Computed values

Q: What does SevenNet-l3i5 (machine-learned potential) give for tetragonal CdPt6Fe (space group P4/mmm, No. 123)?
A: The G_VRH is 75.82 GPa, the Young's modulus (Voigt–Reuss–Hill average) is 206.3 GPa, the elastic stiffness coefficient c11 is 313.7 GPa, the elastic stiffness coefficient c12 is 213.1 GPa, the elastic stiffness coefficient c13 is 210.2 GPa and the elastic stiffness coefficient c33 is 325.8 GPa.

Q: What does r²SCAN give for triclinic C8H9NSe (space group P-1, No. 2) (at 1 GPa)?
A: The calculated lowest direct bandgap is 2.143 eV.